| compound | space group | functional | shortest distance between sodium and a neighbouring atom [Å] |
|---|---|---|---|
| sodium sulfhydrate | #11 | PBE+D3(BJ) | 2.585 |